Simulation summary

* BaCaPd2Si2 [Pmm2]: GGA-PBEsol volume per atom 23.1 Å3/atom